DFT results

| compound | space group | method | CIELAB lightness L* | CIELAB a* (+ red, − green) | CIE 1976 b* coordinate | C*$_{ab}$ |
|---|---|---|---|---|---|---|
| Ti$_{2}$Ni$_{2}$Rh$_{2}$GaAl | No. 115 | r2SCAN | 78 | -6 | 3 | 6 |